Task: estimate the DFT (PBEsol) result for ZnTe (F-43m, #216) (-1.5% biaxial strain in the (001) plane, other dimensions held).
Answer: energy relative to the unstrained cell 4.525 meV/atom and mean in-plane stress, positive in tension -1.792 GPa